At the LAK ΔSCF on r²SCAN geometries level, an O atom (of a hydroxyl; neighbours Ga at 1.90 Å (which has 4 O), Zn at 1.99 Å (4 O), Zn at 2.19 Å (4 O); H at 1.005 Å; 1.01 Å from the defect) at interstitial H (charge -1; as a hydroxyl; nearest metals Ga at 2.4 Å, Zn at 2.4 Å, Ga at 2.7 Å, Ga at 2.9 Å and Ga at 2.9 Å) in amorphous GaZnO_x (Ga/Zn = 2/1) (remark: a learned potential made the glass; metals trap two of the electrons, and in HSE06 such forms are almost never as stable as charge +1; includes a lasting rearrangement of the glass; without the cell's charged background, about 0.2 eV higher per unit of positive charge) shows a core-level O 1s binding-energy shift (relative to its element's mean in the defect-free film) of 1.64 eV.
According to HSE06 on r²SCAN geometries, an O atom (neighbours Zn at 1.85 Å (which has 4 O), In at 2.05 Å (4 O), In at 2.14 Å (6 O); 3.28 Å from the defect) at an O vacancy holding one H (charge +1; as H on metal; the missing O was bonded to 2 In and 1 Ga; nearest metals In at 2.0 Å, In at 2.4 Å, Ga at 2.4 Å, Ga at 3.2 Å and Zn at 3.5 Å) in amorphous mixed oxide of indium, gallium and zinc in the atomic proportions 3:1:2 (remark: such values missed their lab check; a learned potential made the glass) has a quadrupole coupling C_Q of ¹⁷O of 5.32 MHz and a field-gradient asymmetry η of 0.64.
According to LDA, anatase TiO2 with 2 Pb for Ti and 2 O vacancies in 8 formula units (lowest arrangement found, stress-free, space group P-1, the ideal anatase cell's axes a ≤ b) (remark: the same calculation in PBEsol on the r2SCAN+rVV10 structure missed its lab check; the anatase cell is probably only metastable) has an optical permittivity along a of 5.47, an optical permittivity along b of 5.07 and an optical permittivity along c of 5.69.
According to HSE06 on r²SCAN geometries, an O atom (bonded to 1 In, 1 Ga and 2 Zn; 3.18 Å from the defect) at an O vacancy holding one H (charge -1; as H on metal; the missing O was bonded to 1 Ga and 2 Zn; nearest metals Ga at 1.8 Å, Zn at 2.0 Å, Zn at 2.6 Å, Zn at 3.2 Å and Zn at 3.7 Å) in amorphous mixed oxide of indium, gallium and zinc in the atomic proportions 1:1:2 (remark: such values missed their lab check; a learned potential made the glass; it may ionize in a larger cell; metals trap two of the electrons, and in HSE06 such forms are almost never as stable as charge +1; includes a lasting rearrangement of the glass) has a quadrupole coupling C_Q of ¹⁷O of 3.78 MHz.